DFT results

SevenNet-l3i5 (machine-learned potential) run on Zn₂LaAs₂ in No. 164 finished: formation energy per atom = -0.75 eV per atom
RPA@r2SCAN run on W₃Ru in No. 71 finished: formation energy per atom = 0.16 eV per atom
HSE06 run on AgCu₂Ti in No. 119 (remark: doubtful: it includes the strain energy of another functional's geometry) finished: formation energy per atom = 0.13 eV per atom
r2SCAN+SOC run on ScZrV₂Bi₂ in No. 107 finished: formation energy per atom = -0.19 eV per atom
SevenNet-l3i5 (machine-learned potential) run on ZrNb₅N₆ in No. 155 finished: formation energy per atom = -1.16 eV per atom
HSE06 run on Pb3Sn3S2Se4 in P-3m1 (remark: doubtful: it includes the strain energy of another functional's geometry) finished: formation energy per atom = -0.48 eV per atom
PET-OMAD-S (machine-learned potential) run on NbTa₂C₂ in No. 166 finished: formation energy per atom = -0.66 eV per atom
r2SCAN run on K₂SrCd₂S₄ in No. 12 finished: formation energy per atom = -1.39 eV per atom
r2SCAN run on TaNb₃AsSb₃ in No. 25 finished: formation energy per atom = -0.29 eV per atom
optB86b-vdW run on KRbZrClI₃Br₂ in No. 1 finished: formation energy per atom = -1.79 eV per atom
PBEsol run on B₅N₂Sb₂As in No. 8 finished: formation energy per atom = 0.32 eV per atom
PBEsol run on Ti₃Nb₃W₂Al₄ in No. 139 finished: formation energy per atom = -0.22 eV per atom